DFT results

- CaRhSi2 (space group Cmcm): linear response in PBEsol EPC constant λ 0.83
- Al2Yb (space group No. 227): linear response in PBEsol EPC constant λ 0.24
- CuGe3Sr (space group No. 107): linear response in PBEsol EPC constant λ 0.38
- NaPd2Sb (space group No. 225): linear response in PBEsol EPC constant λ 0.67